Simulation summary

[HSE06] Y4Bi3O6F9 (Pc), temperature: 300: share of the heat-carrying phonons' scattering that is by four-phonon collisions at 300 K by the Boltzmann equation in HSE06 = 10.9 %, free path beyond which half of the heat is carried at 300 K by the Boltzmann equation in HSE06 = 8.5 nm
[r2SCAN] Ta5W4B2 (Pmmn), (111) surface: surface energy = 3.21 J/m2
[r2SCAN] TiOF (P4/mmm): shear modulus = 104 GPa, Young's modulus = 266 GPa
[r2SCAN] YNbN2 (R-3m): volume = 12.3 Å³/atom
[HSE06] CdAsP (P4_12_12): computed least direct gap = 2.17 eV, density = 4.72 g/cm³, energy above competing phases = 22 meV/atom
[r2SCAN+U] Ag2CuO4 (P2_1/c): net magnetic moment = 0.00 μB/atom
[r2SCAN+rVV10] HfBeSi (P-6m2): shear modulus = 129 GPa, Young's modulus = 302 GPa
[r2SCAN+U] Mg8Ni3Mn2O13 (P1): density = 4.62 g/cm³, energy above competing phases = 22 meV/atom
[r2SCAN+U] hexagonal BaCoO3: formation energy = -1.96 eV/atom
[r2SCAN] Ta3B3N (Cmcm), (010) surface: surface energy = 1.83 J/m2
[r2SCAN] NiIr2S4 (Fd-3m): net magnetic moment = 0.00 μB/atom
[HSE06] hollandite-type KV4O8: computed band gap = 1.63 eV
[DD-RSH-CAM with spin-orbit coupling] ScTaO4 (I4_1md): computed band gap = 5.85 eV
[Boltzmann equation in PET-MAD, on a structure that the potential relaxed and DFT didn't] MgAlRhO4 (Imma), temperature: 300, grain: 20: mean lattice thermal conductivity at 300 K by the Boltzmann equation in a learned potential = 51.57 W/(m K), lattice thermal conductivity in its best direction at 300 K by the Boltzmann equation in a learned potential = 62.16 W/(m K), lattice thermal conductivity in its worst direction at 300 K by the Boltzmann equation in a learned potential = 43.65 W/(m K), ratio of the best direction's lattice thermal conductivity to the worst's at 300 K by the Boltzmann equation in a learned potential = 1.42, mean lattice thermal conductivity with one isotope of each element at 300 K by the Boltzmann equation in a learned potential = 52.33 W/(m K), mean width of the phonons, as a share of their frequency, at 300 K by the Boltzmann equation in a learned potential = 0.45 %
[r2SCAN] ordered Cs2Hg1.5Zn1.5GeSe6 (C2/c): density = 5.33 g/cm³, energy above competing phases = 14 meV/atom, cohesive energy = 2.75 eV/atom
[HSE06] ZrRh2Cd (Fm-3m): formation energy = -0.84 eV/atom
[Boltzmann equation in PET-MAD, on a structure that the potential relaxed and DFT didn't] Cs2CdSe16 (P-4b2), temperature: 300: mean width of the phonons, as a share of their frequency, at 300 K by the Boltzmann equation in a learned potential = 24.75 %
[r2SCAN+U] VO2F (C2/m): static dielectric constant = 45.2
[HSE06] CuAlSi2As4 (Pc): computed least direct gap = 1.43 eV
[r2SCAN] Fe9Ga2Ge3Te8 (P-6m2): shear modulus = 15 GPa, Young's modulus = 38 GPa
[r2SCAN+rVV10] CoAsTe (P21/c): formation energy = -0.25 eV/atom
[r2SCAN+rVV10] BaInSbF (P4/nmm), (101) surface: work function = 2.58 eV
[r2SCAN+rVV10] Ag2Hg2CdTe4 (I-42m), (100) surface: surface energy = 0.40 J/m2
[r2SCAN, with independent particles] Sn7SiO4 (P-4): film's extinction coefficient k at 365 nm = 2.33, film's refractive index n at 365 nm = 2.73
[the Boltzmann equation for a metal (r2SCAN, scaled by Ziman's formula, with PBEsol's spin-orbit correction)] ScHf3Os4 (Im-3m), spin-orbit: if heavy: phonon-limited resistivity at 77 K by Ziman's formula in r2SCAN, with any correction for spin-orbit coupling = 0.62 μΩ cm
[r2SCAN+U] FeF4 (C2/c): net magnetic moment = 0.00 μB/atom
[r2SCAN] Ti2FeRu (Fm-3m), spin-orbit: if heavy: resistivity at 300 K of a square wire 8 nm wide in r2SCAN, with any correction for spin-orbit coupling = 30.2 μΩ cm
[HSE06] Sr2LaAlO5 (P21/c): net magnetic moment = 0.00 μB/atom
[r2SCAN with independent particles and G0W0's gap] Dy2Se3 (Pnma): spread of the onset of absorption between polarisations = 0.01 eV, electronic permittivity by independent particles = 7.62, limiting solar efficiency of a film 500 nm thick = 14.3 %, absorption coefficient at 589 nm = 1.00 per μm
[HSE06] ScOF (P-6m2): computed least direct gap = 5.76 eV
[HSEsol] MgSeO4 (Cmcm): volume = 11.9 Å³/atom
[r2SCAN] K2NaTlZn6O8 (P2_1), temperature: 300: lattice thermal conductivity along c at 300 K by the Boltzmann equation in r2SCAN = 1.38 W/(m K)